Relaxed structures from a DFT study of these cases:
- HfCl4 adsorbed on a full inhibitor layer of (dimethylamino)trimethylsilane (bound by SiMe3(NMe2) → SiC5H14N* + ½ H2; 1.9 per nm²) on bare Ir(111)
- the reaction HfCl4 → HfCl3* + Cl* at a full inhibitor layer of (dimethylamino)trimethylsilane (bound by SiMe3(NMe2) → SiC5H14N* + ½ H2; 1.9 per nm²) on bare Ir(111)
- the reaction [C5H14NSi]* + HfCl4 → Cl* + [C5H14NSi]HfCl3* at a full inhibitor layer of (dimethylamino)trimethylsilane (bound by SiMe3(NMe2) → SiC5H14N* + ½ H2; 1.9 per nm²) on bare Ir(111)
- HfCl4 adsorbed on a full inhibitor layer of (dimethylamino)trimethylsilane (bound by SiMe3(NMe2) → SiC5H14N* + ½ H2; 1.9 per nm²), less one molecule per cell, on bare Ir(111)
- the reaction HfCl4 → HfCl3* + Cl* at a full inhibitor layer of (dimethylamino)trimethylsilane (bound by SiMe3(NMe2) → SiC5H14N* + ½ H2; 1.9 per nm²), less one molecule per cell, on bare Ir(111)

They can include metastable forms and reference structures, such as a clean host or a free molecule. Learned potentials proposed many of the starting structures, and made any amorphous part.

A slab (C15Cl4H42HfIr100N3Si3), relaxed in r2SCAN+rVV10 with the first 50 atoms held:
168
Lattice="13.5546 0 0 -6.7773 11.7386 0 0 0 27.5" pbc="T T F"
Ir 0 1.565 6
Ir 2.711 1.565 6
Ir 5.422 1.565 6
Ir 8.133 1.565 6
Ir 10.844 1.565 6
Ir -1.355 3.913 6
Ir 1.356 3.913 6
Ir 4.066 3.913 6
Ir 6.777 3.913 6
Ir 9.488 3.913 6
Ir -2.711 6.261 6
Ir 0 6.261 6
Ir 2.711 6.261 6
Ir 5.422 6.261 6
Ir 8.133 6.261 6
Ir -4.066 8.608 6
Ir -1.355 8.608 6
Ir 1.356 8.608 6
Ir 4.066 8.608 6
Ir 6.777 8.608 6
Ir -5.422 10.956 6
Ir -2.711 10.956 6
Ir 0 10.956 6
Ir 2.711 10.956 6
Ir 5.422 10.956 6
Ir 1.355 0.783 8.213
Ir 4.066 0.783 8.213
Ir 6.777 0.783 8.213
Ir 9.488 0.783 8.213
Ir 12.199 0.783 8.213
Ir 0 3.13 8.213
Ir 2.711 3.13 8.213
Ir 5.422 3.13 8.213
Ir 8.133 3.13 8.213
Ir 10.844 3.13 8.213
Ir -1.356 5.478 8.213
Ir 1.355 5.478 8.213
Ir 4.066 5.478 8.213
Ir 6.777 5.478 8.213
Ir 9.488 5.478 8.213
Ir -2.711 7.826 8.213
Ir 0 7.826 8.213
Ir 2.711 7.826 8.213
Ir 5.422 7.826 8.213
Ir 8.133 7.826 8.213
Ir -4.066 10.174 8.213
Ir -1.355 10.174 8.213
Ir 1.355 10.174 8.213
Ir 4.066 10.174 8.213
Ir 6.777 10.174 8.213
Ir 0.009 0.002 10.381
Ir 2.714 0.009 10.389
Ir 8.143 0.022 10.395
Ir 10.849 0.012 10.397
Ir 1.364 2.339 10.401
Ir 4.057 2.33 10.405
Ir 6.767 2.342 10.383
Ir 9.499 2.345 10.405
Ir -1.352 2.359 10.429
Ir -2.701 4.684 10.402
Ir -0.008 4.682 10.395
Ir 2.721 4.693 10.377
Ir 5.437 4.701 10.447
Ir 8.129 4.694 10.392
Ir -4.065 7.05 10.385
Ir -1.353 7.047 10.371
Ir 1.362 7.046 10.37
Ir 6.76 7.036 10.406
Ir 4.078 7.051 10.424
Ir -5.421 9.393 10.387
Ir -2.704 9.399 10.39
Ir -0.002 9.401 10.396
Ir 2.722 9.396 10.392
Ir 5.417 9.387 10.396
Ir -1.341 11.72 10.435
Ir 0.002 1.551 12.549
Ir 8.123 1.566 12.544
Ir 1.376 3.933 12.537
Ir 9.524 3.96 12.533
Ir -2.718 6.284 12.545
Ir 0.01 6.278 12.535
Ir 1.357 8.57 12.532
Ir 6.793 8.617 12.549
Ir -5.42 10.95 12.55
Ir 2.73 10.969 12.517
Ir 5.445 10.973 12.536
Ir 5.384 1.559 12.554
Ir 4.043 3.903 12.552
Ir 6.77 3.913 12.591
Ir 2.691 6.254 12.55
Ir 8.145 6.275 12.551
Ir -4.069 8.593 12.563
Ir -1.356 8.59 12.583
Ir 2.69 1.541 12.732
Ir 10.854 1.575 12.695
Ir -1.339 3.941 12.704
Ir 5.404 6.259 12.723
Ir 4.071 8.642 12.661
Ir -2.733 10.931 12.687
Ir 0.019 10.936 12.687
Cl 7.435 2.637 14.595
C 4.179 9.012 14.736
C 10.709 1.528 14.807
C 2.778 1.586 14.849
H 0.922 4.023 14.844
N -1.183 4.047 14.938
H -4.771 9.442 14.883
H 7.419 5.926 15.047
H -0.338 5.982 14.99
H 2.159 6.064 14.955
N 5.33 6.249 15.003
H 5.091 9.57 14.982
Cl 0.908 10.789 14.975
H 9.708 1.179 15.086
H 3.82 1.792 15.108
H 0.168 2.437 15.092
H 4.028 4.572 15.12
H -2.103 5.957 15.094
H 3.339 9.636 15.064
Hf -1.624 10.677 15.071
H 6.985 10.864 15.128
H 11.398 0.755 15.163
H 2.257 2.501 15.15
H 9.28 4.807 15.194
H 6.93 7.616 15.249
H 5.745 4.194 15.331
C 0.109 3.49 15.364
C -1.196 5.445 15.413
C 6.681 6.586 15.512
C 4.968 4.918 15.557
Si 4.126 7.453 15.699
H -0.27 0.647 15.845
Si 11.031 3.086 15.755
C 2.445 6.662 15.83
H 1.694 7.453 15.925
C -4.421 9.343 15.913
H -3.796 8.451 15.983
Cl -1.209 8.505 15.974
C -6.389 11.528 15.977
Si 2.158 0.369 16.126
C 9.662 4.31 16.087
N -3.632 10.538 16.323
H 0.25 3.618 16.444
H -1.116 5.481 16.508
Cl 5.542 0.765 16.601
H 8.831 3.799 16.576
H 4.858 4.979 16.648
H 6.728 6.457 16.599
H -5.288 9.215 16.569
H 2.385 6.019 16.713
H 10.038 5.075 16.772
H 6.855 11.021 16.896
H 12.45 1.901 17.489
C 11.632 2.621 17.477
C 4.659 7.821 17.465
H 5.583 8.4 17.514
H 1.578 2.189 17.639
C 2.232 1.319 17.745
C -3.331 10.314 17.77
H 3.869 8.43 17.916
H -2.776 9.382 17.874
H 3.234 1.685 17.97
H 10.785 2.156 17.993
H -1.626 3.49 18.071
H 4.777 6.932 18.09
H -2.739 11.129 18.174
H -4.265 10.225 18.334
H 1.867 0.746 18.6

A slab (C10Cl4H28HfIr100N2Si2), relaxed in r2SCAN+rVV10 with the first 50 atoms held:
147
Lattice="13.5546 0 0 -6.7773 11.7386 0 0 0 25" pbc="T T F"
Ir 0 1.565 6
Ir 2.711 1.565 6
Ir 5.422 1.565 6
Ir 8.133 1.565 6
Ir 10.844 1.565 6
Ir -1.355 3.913 6
Ir 1.356 3.913 6
Ir 4.066 3.913 6
Ir 6.777 3.913 6
Ir 9.488 3.913 6
Ir -2.711 6.261 6
Ir 0 6.261 6
Ir 2.711 6.261 6
Ir 5.422 6.261 6
Ir 8.133 6.261 6
Ir -4.066 8.608 6
Ir -1.355 8.608 6
Ir 1.356 8.608 6
Ir 4.066 8.608 6
Ir 6.777 8.608 6
Ir -5.422 10.956 6
Ir -2.711 10.956 6
Ir 0 10.956 6
Ir 2.711 10.956 6
Ir 5.422 10.956 6
Ir 1.355 0.783 8.213
Ir 4.066 0.783 8.213
Ir 6.777 0.783 8.213
Ir 9.488 0.783 8.213
Ir 12.199 0.783 8.213
Ir 0 3.13 8.213
Ir 2.711 3.13 8.213
Ir 5.422 3.13 8.213
Ir 8.133 3.13 8.213
Ir 10.844 3.13 8.213
Ir -1.356 5.478 8.213
Ir 1.355 5.478 8.213
Ir 4.066 5.478 8.213
Ir 6.777 5.478 8.213
Ir 9.488 5.478 8.213
Ir -2.711 7.826 8.213
Ir 0 7.826 8.213
Ir 2.711 7.826 8.213
Ir 5.422 7.826 8.213
Ir 8.133 7.826 8.213
Ir -4.066 10.174 8.213
Ir -1.355 10.174 8.213
Ir 1.355 10.174 8.213
Ir 4.066 10.174 8.213
Ir 6.777 10.174 8.213
Ir 2.713 0.003 10.422
Ir 5.427 0.009 10.363
Ir 10.845 0.007 10.402
Ir 13.545 0.007 10.36
Ir 1.359 2.339 10.407
Ir 4.061 2.343 10.398
Ir 6.777 2.347 10.384
Ir 9.499 2.342 10.399
Ir 12.192 2.352 10.429
Ir -2.699 4.685 10.41
Ir -0.015 4.685 10.407
Ir 2.715 4.699 10.385
Ir 5.422 4.717 10.405
Ir 8.137 4.696 10.384
Ir -4.066 7.048 10.4
Ir -1.357 7.046 10.38
Ir 1.361 7.044 10.379
Ir 4.076 7.049 10.431
Ir 6.766 7.042 10.403
Ir -5.409 9.383 10.412
Ir -2.723 9.388 10.397
Ir 0.002 9.393 10.381
Ir 2.724 9.388 10.403
Ir 5.416 9.386 10.398
Ir 1.359 11.735 10.385
Ir 0.009 1.544 12.54
Ir 1.365 3.931 12.544
Ir 4.067 3.917 12.543
Ir 6.784 3.897 12.55
Ir 8.134 6.234 12.543
Ir -2.701 6.261 12.54
Ir 6.776 8.619 12.547
Ir 2.683 10.958 12.542
Ir 5.448 10.956 12.538
Ir 5.447 1.558 12.551
Ir 8.115 1.561 12.553
Ir 9.478 3.91 12.553
Ir 0.005 6.273 12.55
Ir 2.69 6.254 12.558
Ir -1.333 8.612 12.553
Ir 1.339 8.604 12.553
Ir -5.458 10.952 12.598
Ir -2.666 10.953 12.6
Ir -0.005 10.954 12.558
Ir 10.833 1.538 12.677
Ir 2.717 1.583 12.665
Ir -1.353 3.92 12.723
Ir 5.427 6.253 12.717
Ir -4.062 8.588 12.653
Ir 4.06 8.634 12.667
C 10.88 1.282 14.771
C 4.087 8.89 14.763
H 0.852 3.91 14.913
H 9.137 4.421 14.903
H 2.364 5.742 14.91
H 7.629 6.27 14.921
N -1.269 3.927 14.957
N 5.508 6.253 14.957
H 4.926 9.537 15.047
Hf -3.904 10.967 14.977
H 11.728 0.645 15.052
H 9.974 0.754 15.097
Cl 2.885 1.749 15.114
H 6.256 4.281 15.146
H -0.529 5.902 15.143
Cl -3.896 8.449 15.113
H 3.172 9.408 15.081
H 0.11 2.318 15.169
H 4.489 4.396 15.157
H -2.297 5.779 15.158
H 6.885 7.865 15.161
C 0.03 3.379 15.414
C 6.806 6.805 15.414
C 5.407 4.876 15.499
C -1.375 5.304 15.498
Si 10.969 2.87 15.701
Si 4.188 7.307 15.698
C 9.387 3.848 15.805
C 2.612 6.32 15.809
H 8.561 3.152 15.979
H 1.781 7.011 15.982
Cl -6.027 10.97 16.121
H 0.144 3.512 16.495
H 6.916 6.682 16.496
Cl -2.074 10.969 16.48
H 9.428 4.552 16.641
H 5.424 4.899 16.596
H -1.357 5.282 16.595
H 2.658 5.619 16.648
H 12.32 1.812 17.527
C 11.475 2.5 17.468
C 4.694 7.685 17.463
H 5.534 8.38 17.519
H 3.84 8.167 17.947
H 10.623 2.013 17.952
H -1.846 3.392 18.055
H 4.935 6.797 18.053

A slab (C10Cl4H28HfIr100N2Si2), relaxed in r2SCAN+rVV10 with the first 50 atoms held:
147
Lattice="13.5546 0 0 -6.7773 11.7386 0 0 0 25" pbc="T T F"
Ir 0 1.565 6
Ir 2.711 1.565 6
Ir 5.422 1.565 6
Ir 8.133 1.565 6
Ir 10.844 1.565 6
Ir -1.355 3.913 6
Ir 1.356 3.913 6
Ir 4.066 3.913 6
Ir 6.777 3.913 6
Ir 9.488 3.913 6
Ir -2.711 6.261 6
Ir 0 6.261 6
Ir 2.711 6.261 6
Ir 5.422 6.261 6
Ir 8.133 6.261 6
Ir -4.066 8.608 6
Ir -1.355 8.608 6
Ir 1.356 8.608 6
Ir 4.066 8.608 6
Ir 6.777 8.608 6
Ir -5.422 10.956 6
Ir -2.711 10.956 6
Ir 0 10.956 6
Ir 2.711 10.956 6
Ir 5.422 10.956 6
Ir 1.355 0.783 8.213
Ir 4.066 0.783 8.213
Ir 6.777 0.783 8.213
Ir 9.488 0.783 8.213
Ir 12.199 0.783 8.213
Ir 0 3.13 8.213
Ir 2.711 3.13 8.213
Ir 5.422 3.13 8.213
Ir 8.133 3.13 8.213
Ir 10.844 3.13 8.213
Ir -1.356 5.478 8.213
Ir 1.355 5.478 8.213
Ir 4.066 5.478 8.213
Ir 6.777 5.478 8.213
Ir 9.488 5.478 8.213
Ir -2.711 7.826 8.213
Ir 0 7.826 8.213
Ir 2.711 7.826 8.213
Ir 5.422 7.826 8.213
Ir 8.133 7.826 8.213
Ir -4.066 10.174 8.213
Ir -1.355 10.174 8.213
Ir 1.355 10.174 8.213
Ir 4.066 10.174 8.213
Ir 6.777 10.174 8.213
Ir -0.002 0.002 10.381
Ir 5.428 0.009 10.358
Ir 10.841 0.007 10.394
Ir 1.364 2.337 10.408
Ir 4.063 2.343 10.393
Ir 6.776 2.347 10.382
Ir 9.497 2.344 10.397
Ir 12.191 2.353 10.425
Ir -2.701 4.685 10.405
Ir -0.015 4.686 10.405
Ir 2.715 4.699 10.383
Ir 5.423 4.715 10.404
Ir 8.136 4.695 10.382
Ir -1.356 7.048 10.38
Ir 1.362 7.043 10.379
Ir 4.075 7.048 10.43
Ir 6.766 7.04 10.393
Ir -4.065 7.052 10.401
Ir -5.412 9.393 10.436
Ir -2.721 9.388 10.39
Ir 0.002 9.393 10.38
Ir 2.723 9.387 10.401
Ir 5.415 9.384 10.394
Ir -4.073 11.737 10.436
Ir 1.357 11.734 10.384
Ir 0.001 1.567 12.533
Ir 5.451 1.563 12.549
Ir 1.366 3.929 12.544
Ir 4.064 3.916 12.542
Ir 6.786 3.898 12.548
Ir 8.136 6.237 12.543
Ir -2.703 6.262 12.539
Ir 6.765 8.595 12.539
Ir 2.684 10.958 12.541
Ir 5.408 10.953 12.526
Ir 8.116 1.563 12.552
Ir 9.477 3.911 12.551
Ir 0.007 6.273 12.55
Ir 2.689 6.253 12.558
Ir -1.332 8.606 12.551
Ir 1.34 8.602 12.551
Ir -2.646 10.951 12.6
Ir 0 10.957 12.557
Ir 10.829 1.543 12.676
Ir 2.715 1.596 12.656
Ir -1.354 3.923 12.722
Ir 5.425 6.245 12.716
Ir -4.06 8.576 12.65
Ir 4.055 8.627 12.671
Ir -5.481 10.947 12.662
C 10.869 1.296 14.774
C 4.074 8.867 14.769
H 0.861 3.908 14.92
H 9.143 4.441 14.904
H 2.369 5.717 14.911
H 7.644 6.27 14.924
N -1.26 3.93 14.961
N 5.522 6.244 14.96
Hf -3.523 10.972 14.957
H 11.708 0.65 15.058
H 9.956 0.779 15.097
H 6.283 4.275 15.139
H -0.51 5.903 15.138
H 3.152 9.372 15.086
H 4.903 9.525 15.058
Cl 2.969 1.716 15.164
H 0.116 2.317 15.161
H 4.515 4.381 15.161
H -2.277 5.787 15.162
H 6.894 7.861 15.153
Cl -3.802 8.489 15.167
Cl -5.999 10.972 15.174
C 0.038 3.377 15.416
C 6.818 6.802 15.415
C 5.433 4.865 15.499
C -1.356 5.309 15.499
Si 10.97 2.884 15.698
Si 4.192 7.282 15.698
C 9.395 3.872 15.807
C 2.624 6.284 15.815
H 8.566 3.181 15.989
H 1.792 6.969 16.007
H 0.149 3.502 16.498
H 6.927 6.684 16.498
H 9.444 4.579 16.641
H 5.456 4.884 16.596
H -1.332 5.289 16.596
H 2.684 5.573 16.645
Cl -1.805 10.973 16.573
H 12.311 1.829 17.54
C 11.467 2.518 17.471
C 4.691 7.658 17.468
H 5.532 8.35 17.533
H 3.835 8.141 17.948
H 10.612 2.033 17.952
H -1.855 3.41 18.057
H 4.928 6.769 18.057

A slab (C10H28Ir100N2Si2), relaxed in r2SCAN+rVV10 with the first 50 atoms held:
142
Lattice="13.5546 0 0 -6.7773 11.7386 0 0 0 25" pbc="T T F"
Ir 0 1.565 6
Ir 2.711 1.565 6
Ir 5.422 1.565 6
Ir 8.133 1.565 6
Ir 10.844 1.565 6
Ir -1.355 3.913 6
Ir 1.356 3.913 6
Ir 4.066 3.913 6
Ir 6.777 3.913 6
Ir 9.488 3.913 6
Ir -2.711 6.261 6
Ir 0 6.261 6
Ir 2.711 6.261 6
Ir 5.422 6.261 6
Ir 8.133 6.261 6
Ir -4.066 8.608 6
Ir -1.355 8.608 6
Ir 1.356 8.608 6
Ir 4.066 8.608 6
Ir 6.777 8.608 6
Ir -5.422 10.956 6
Ir -2.711 10.956 6
Ir 0 10.956 6
Ir 2.711 10.956 6
Ir 5.422 10.956 6
Ir 1.355 0.783 8.213
Ir 4.066 0.783 8.213
Ir 6.777 0.783 8.213
Ir 9.488 0.783 8.213
Ir 12.199 0.783 8.213
Ir 0 3.13 8.213
Ir 2.711 3.13 8.213
Ir 5.422 3.13 8.213
Ir 8.133 3.13 8.213
Ir 10.844 3.13 8.213
Ir -1.356 5.478 8.213
Ir 1.355 5.478 8.213
Ir 4.066 5.478 8.213
Ir 6.777 5.478 8.213
Ir 9.488 5.478 8.213
Ir -2.711 7.826 8.213
Ir 0 7.826 8.213
Ir 2.711 7.826 8.213
Ir 5.422 7.826 8.213
Ir 8.133 7.826 8.213
Ir -4.066 10.174 8.213
Ir -1.355 10.174 8.213
Ir 1.355 10.174 8.213
Ir 4.066 10.174 8.213
Ir 6.777 10.174 8.213
Ir 2.711 0 10.382
Ir 5.422 -0.001 10.387
Ir 10.845 0.007 10.406
Ir 13.55 0 10.382
Ir 1.351 2.348 10.383
Ir 6.781 2.349 10.385
Ir 9.5 2.344 10.406
Ir 4.068 2.352 10.383
Ir 12.191 2.353 10.436
Ir -2.699 4.685 10.417
Ir -0.016 4.686 10.416
Ir 2.715 4.703 10.388
Ir 5.42 4.717 10.415
Ir 8.135 4.693 10.391
Ir -4.065 7.041 10.386
Ir -1.354 7.042 10.38
Ir 1.361 7.044 10.385
Ir 4.075 7.05 10.437
Ir 6.762 7.04 10.407
Ir -2.709 9.393 10.384
Ir 0.004 9.391 10.389
Ir 2.722 9.386 10.407
Ir 5.411 9.385 10.405
Ir 8.127 9.388 10.388
Ir 1.36 11.736 10.384
Ir 0.031 1.55 12.549
Ir 1.374 3.91 12.55
Ir 8.155 6.257 12.549
Ir 2.681 10.958 12.546
Ir 5.45 10.96 12.545
Ir 2.72 1.56 12.562
Ir 5.421 1.563 12.562
Ir 8.109 1.559 12.558
Ir 4.057 3.892 12.557
Ir 6.786 3.895 12.554
Ir 9.478 3.914 12.557
Ir 2.691 6.249 12.562
Ir -2.714 6.284 12.554
Ir 0.005 6.279 12.556
Ir -4.059 8.613 12.562
Ir -1.357 8.615 12.562
Ir 1.334 8.605 12.56
Ir 6.805 8.624 12.551
Ir -5.412 10.957 12.564
Ir -2.711 10.957 12.56
Ir -0.005 10.956 12.564
Ir 10.836 1.539 12.679
Ir -1.346 3.922 12.722
Ir 5.433 6.251 12.714
Ir 4.063 8.632 12.672
C 10.889 1.285 14.777
C 4.089 8.881 14.77
H 9.144 4.433 14.925
H 2.392 5.713 14.934
N -1.259 3.931 14.975
H 0.86 3.96 14.962
N 5.53 6.253 14.973
H 7.651 6.251 14.951
H 4.922 9.538 15.05
H 11.738 0.647 15.05
H 9.985 0.754 15.103
H 6.276 4.28 15.148
H 3.171 9.392 15.087
H 0.155 2.352 15.187
H 4.511 4.398 15.17
H -2.305 5.773 15.151
H -0.541 5.914 15.157
H 6.923 7.853 15.162
C 0.047 3.407 15.447
C 6.831 6.798 15.434
C 5.431 4.875 15.511
C -1.383 5.309 15.509
Si 10.977 2.872 15.7
Si 4.203 7.298 15.699
C 9.388 3.839 15.814
C 2.63 6.307 15.824
H 8.566 3.131 15.956
H 1.796 6.999 15.977
H 0.135 3.534 16.532
H 6.926 6.683 16.519
H 5.457 4.895 16.609
H -1.376 5.293 16.607
H 9.414 4.517 16.672
H 2.676 5.625 16.678
C 11.466 2.512 17.479
C 4.696 7.675 17.474
H 5.537 8.367 17.545
H 12.319 1.836 17.559
H 10.613 2.017 17.953
H 3.837 8.157 17.951
H -1.874 3.409 18.066
H 4.931 6.785 18.064

A slab (C10Cl4H28HfIr100N2Si2), relaxed in r2SCAN+rVV10 with the first 50 atoms held:
147
Lattice="13.5546 0 0 -6.7773 11.7386 0 0 0 25" pbc="T T F"
Ir 0 1.565 6
Ir 2.711 1.565 6
Ir 5.422 1.565 6
Ir 8.133 1.565 6
Ir 10.844 1.565 6
Ir -1.355 3.913 6
Ir 1.356 3.913 6
Ir 4.066 3.913 6
Ir 6.777 3.913 6
Ir 9.488 3.913 6
Ir -2.711 6.261 6
Ir 0 6.261 6
Ir 2.711 6.261 6
Ir 5.422 6.261 6
Ir 8.133 6.261 6
Ir -4.066 8.608 6
Ir -1.355 8.608 6
Ir 1.356 8.608 6
Ir 4.066 8.608 6
Ir 6.777 8.608 6
Ir -5.422 10.956 6
Ir -2.711 10.956 6
Ir 0 10.956 6
Ir 2.711 10.956 6
Ir 5.422 10.956 6
Ir 1.355 0.783 8.213
Ir 4.066 0.783 8.213
Ir 6.777 0.783 8.213
Ir 9.488 0.783 8.213
Ir 12.199 0.783 8.213
Ir 0 3.13 8.213
Ir 2.711 3.13 8.213
Ir 5.422 3.13 8.213
Ir 8.133 3.13 8.213
Ir 10.844 3.13 8.213
Ir -1.356 5.478 8.213
Ir 1.355 5.478 8.213
Ir 4.066 5.478 8.213
Ir 6.777 5.478 8.213
Ir 9.488 5.478 8.213
Ir -2.711 7.826 8.213
Ir 0 7.826 8.213
Ir 2.711 7.826 8.213
Ir 5.422 7.826 8.213
Ir 8.133 7.826 8.213
Ir -4.066 10.174 8.213
Ir -1.355 10.174 8.213
Ir 1.355 10.174 8.213
Ir 4.066 10.174 8.213
Ir 6.777 10.174 8.213
Ir 8.141 0.004 10.361
Ir 10.845 0.006 10.409
Ir 1.351 2.345 10.382
Ir 4.069 2.343 10.385
Ir 6.772 2.342 10.393
Ir 9.494 2.342 10.406
Ir 12.187 2.355 10.43
Ir -2.701 4.685 10.41
Ir -0.018 4.689 10.413
Ir 2.714 4.703 10.384
Ir 5.421 4.715 10.409
Ir 8.134 4.691 10.386
Ir -4.065 7.045 10.389
Ir -1.355 7.045 10.377
Ir 1.359 7.046 10.39
Ir 4.075 7.048 10.43
Ir 6.764 7.041 10.396
Ir -5.424 9.4 10.405
Ir -2.706 9.392 10.382
Ir -0.003 9.39 10.385
Ir 2.719 9.387 10.403
Ir 5.416 9.389 10.399
Ir -4.087 11.736 10.396
Ir -1.359 11.733 10.4
Ir 6.777 11.736 10.395
Ir 0.019 1.58 12.536
Ir 1.372 3.916 12.549
Ir 8.15 6.251 12.547
Ir 6.791 8.594 12.536
Ir 2.671 10.957 12.538
Ir 5.42 10.96 12.534
Ir 2.719 1.576 12.551
Ir 5.419 1.58 12.598
Ir 8.117 1.562 12.555
Ir 4.055 3.896 12.553
Ir 6.785 3.9 12.552
Ir 9.477 3.916 12.555
Ir 2.693 6.248 12.56
Ir -2.716 6.282 12.552
Ir 0.003 6.275 12.555
Ir -4.054 8.594 12.558
Ir -1.355 8.602 12.581
Ir 1.341 8.601 12.559
Ir -2.72 10.946 12.592
Ir 0.019 10.949 12.607
Ir -5.415 10.959 12.633
Ir 10.83 1.541 12.679
Ir -1.348 3.921 12.728
Ir 5.429 6.251 12.719
Ir 4.064 8.631 12.664
C 10.904 1.266 14.77
C 4.134 8.912 14.754
H 0.866 3.935 14.947
H 9.126 4.379 14.888
H 2.349 5.807 14.896
H 7.652 6.247 14.942
Cl -5.912 10.957 14.94
H 11.763 0.64 15.041
N -1.257 3.921 14.965
N 5.528 6.264 14.959
H 4.991 9.541 15.023
Hf -1.202 10.918 14.967
H 10.007 0.728 15.103
H 6.253 4.28 15.146
H 3.235 9.448 15.082
H 0.147 2.328 15.186
H 4.488 4.418 15.157
H -2.3 5.768 15.16
H -0.535 5.906 15.153
H 6.936 7.857 15.168
C 0.048 3.388 15.434
C 6.834 6.799 15.423
C 5.413 4.887 15.5
C -1.376 5.3 15.505
Si 10.98 2.855 15.699
Si 4.211 7.331 15.693
Cl 5.002 1.326 15.782
C 9.387 3.815 15.793
C 2.618 6.373 15.798
H 8.571 3.108 15.974
H 1.807 7.085 15.982
Cl -2.477 9.207 15.979
Cl 0.84 10.555 16.129
H 0.141 3.52 16.517
H 6.928 6.676 16.507
H 9.42 4.527 16.624
H 5.431 4.906 16.597
H -1.36 5.28 16.601
H 2.652 5.664 16.63
H 12.324 1.817 17.544
C 11.47 2.492 17.471
C 4.704 7.705 17.462
H 5.558 8.381 17.53
H 10.618 1.99 17.94
H 3.851 8.209 17.927
H -1.874 3.386 18.063
H 4.915 6.815 18.059

A slab (C10Cl4H28HfIr100N2Si2), relaxed in r2SCAN+rVV10 with the first 50 atoms held:
147
Lattice="13.5546 0 0 -6.7773 11.7386 0 0 0 25" pbc="T T F"
Ir 0 1.565 6
Ir 2.711 1.565 6
Ir 5.422 1.565 6
Ir 8.133 1.565 6
Ir 10.844 1.565 6
Ir -1.355 3.913 6
Ir 1.356 3.913 6
Ir 4.066 3.913 6
Ir 6.777 3.913 6
Ir 9.488 3.913 6
Ir -2.711 6.261 6
Ir 0 6.261 6
Ir 2.711 6.261 6
Ir 5.422 6.261 6
Ir 8.133 6.261 6
Ir -4.066 8.608 6
Ir -1.355 8.608 6
Ir 1.356 8.608 6
Ir 4.066 8.608 6
Ir 6.777 8.608 6
Ir -5.422 10.956 6
Ir -2.711 10.956 6
Ir 0 10.956 6
Ir 2.711 10.956 6
Ir 5.422 10.956 6
Ir 1.355 0.783 8.213
Ir 4.066 0.783 8.213
Ir 6.777 0.783 8.213
Ir 9.488 0.783 8.213
Ir 12.199 0.783 8.213
Ir 0 3.13 8.213
Ir 2.711 3.13 8.213
Ir 5.422 3.13 8.213
Ir 8.133 3.13 8.213
Ir 10.844 3.13 8.213
Ir -1.356 5.478 8.213
Ir 1.355 5.478 8.213
Ir 4.066 5.478 8.213
Ir 6.777 5.478 8.213
Ir 9.488 5.478 8.213
Ir -2.711 7.826 8.213
Ir 0 7.826 8.213
Ir 2.711 7.826 8.213
Ir 5.422 7.826 8.213
Ir 8.133 7.826 8.213
Ir -4.066 10.174 8.213
Ir -1.355 10.174 8.213
Ir 1.355 10.174 8.213
Ir 4.066 10.174 8.213
Ir 6.777 10.174 8.213
Ir 13.55 -0.001 10.383
Ir 1.35 2.345 10.381
Ir 4.067 2.346 10.379
Ir 6.779 2.344 10.385
Ir 9.498 2.341 10.404
Ir 12.187 2.354 10.431
Ir -2.699 4.686 10.413
Ir -0.017 4.689 10.413
Ir 2.713 4.7 10.38
Ir 5.42 4.713 10.406
Ir 8.134 4.689 10.384
Ir -4.061 7.046 10.394
Ir -1.357 7.032 10.36
Ir 1.359 7.045 10.387
Ir 4.074 7.045 10.432
Ir 6.762 7.049 10.409
Ir -2.707 9.394 10.399
Ir 0.001 9.395 10.387
Ir 2.72 9.386 10.411
Ir 5.41 9.388 10.411
Ir 8.133 9.388 10.402
Ir -4.1 11.728 10.397
Ir -1.351 11.731 10.384
Ir 1.363 11.734 10.378
Ir 4.085 11.736 10.446
Ir 0.025 1.599 12.533
Ir 1.371 3.913 12.547
Ir 6.786 3.896 12.549
Ir 8.148 6.246 12.547
Ir -2.71 6.277 12.547
Ir 6.789 8.565 12.538
Ir 2.731 1.572 12.554
Ir 5.423 1.572 12.561
Ir 8.104 1.561 12.556
Ir 4.053 3.893 12.552
Ir 9.474 3.912 12.554
Ir 2.69 6.244 12.558
Ir 0.002 6.283 12.55
Ir -4.06 8.588 12.596
Ir -1.338 8.594 12.603
Ir 1.335 8.6 12.558
Ir -5.396 10.986 12.596
Ir -2.706 10.984 12.59
Ir -0.002 10.961 12.597
Ir 2.671 10.954 12.552
Ir 5.424 10.972 12.577
Ir 10.821 1.555 12.685
Ir -1.35 3.928 12.731
Ir 5.425 6.237 12.723
Ir 4.044 8.612 12.676
Cl 6.85 10.743 14.647
C 10.779 1.368 14.787
C 3.902 8.761 14.775
H 9.141 4.546 14.903
H 2.421 5.518 14.928
H 7.652 6.336 14.943
Hf -1.896 9.864 14.948
N -1.25 3.945 14.965
H 0.87 3.863 14.951
N 5.53 6.223 14.96
H 11.573 0.686 15.104
H 9.833 0.904 15.094
H 6.378 4.29 15.125
H -0.436 5.898 15.127
H 2.908 9.135 15.054
H 4.621 9.508 15.122
H 0.079 2.292 15.179
H 4.608 4.314 15.153
H -2.207 5.838 15.158
H 6.836 7.894 15.178
C 0.028 3.354 15.435
C 6.801 6.832 15.427
C 5.503 4.838 15.491
C -1.3 5.332 15.493
Si 10.939 2.954 15.706
Si 4.144 7.189 15.705
Cl -3.782 8.649 15.725
C 9.402 3.999 15.816
C 2.65 6.089 15.835
H 8.561 3.338 16.047
Cl 4.792 0.205 16.066
H 1.782 6.719 16.052
Cl -0.069 8.878 16.105
H 0.125 3.478 16.518
H 6.904 6.71 16.51
H 9.496 4.732 16.623
H 5.53 4.853 16.587
H -1.269 5.323 16.589
H 2.773 5.375 16.654
C 11.418 2.574 17.48
C 4.633 7.61 17.465
H 5.433 8.35 17.519
H 12.237 1.857 17.555
H 3.751 8.045 17.945
H 10.545 2.121 17.959
H -1.877 3.461 18.063
H 4.924 6.74 18.059
